Computed values

We ran r²SCAN+rVV10 with HSE06 band edges on a film of tetragonal PdSe(001) on hexagonal WSe2(0001) and found that its VBM of the film relative to the substrate is -0.0875 eV and its CBM of the film relative to the substrate is -0.595 eV.